RPBE on r²SCAN+rVV10 geometries gives one In atom on free-standing monolayer 1H-WSe2 with two neighbouring empty Se columns (remark: the same calculation in r2SCAN+rVV10 missed its lab check) a binding energy at the global-minimum site with respect to the free atom, positive if bound of 1.70 eV and a relative energy of the deepest site (zero: adatom on pristine sheet) of -1.60 eV. r2SCAN gives the Si-P complex formed by replacing two Cu atoms with one Si and one P in copper (Cu) (#225) (108-site supercell, pair separation 4.40 Å, lattice-site separation 4.37 Å, 2 common host neighbors) a shortest P-Cu interatomic distance of 2.51 Å and an off-center displacement of P of 0.02 Å. B3LYP-D4/C-PCM predicts that the fourth intermediate in the aqueous oxidation of the Ge-Te bond of GeH2(OH)-TeGeH3 (a cluster model of GeTe) by H2O2 (3 further explicit waters, etchant at 1 mol/L, multistep oxidation; at this point: with the bond whole after the oxidant has split) has a Ge–Te distance to the leaving group of 2.644 Å. ωB97M-V with measured sublimation enthalpies gives the reaction MoO2I2(g) + 1/2 chd(g) → Mo(s) + 1/3 C6H6(g) + CO2(g) + 2 HI(g) (chd: 1,3-cyclohexadiene) (remark: this method missed its lab check) a ΔH(298 K) of reaction of -0.51 eV.